Computed values

LAK on r2SCAN geometries run on a-InGaZnO₄ (low density, 5.24 g/cc), O atom (bonded to 1 Ga and 2 Zn at 1.86 to 1.96 Å), defect-free, quenched sample 3 (remark: such values missed their lab check; a learned potential made the glass) finished: C_Q(¹⁷O) = 4.15 MHz